Q: What does GGA-PBEsol give for ZrSSe in I2_12_12_1, No. 24?
A: The calculated lowest direct band-gap energy E_dir is 1.904 eV.